Calculated properties

| compound | symmetry | system | theory | remark | surface energy γ [J m⁻²] |
|---|---|---|---|---|---|
| Al2VO5 | Cmcm | (010) surface, 9.3 Å film | vdW-DF-cx | doubtful: it includes the strain energy of another functional's geometry | 1.35 |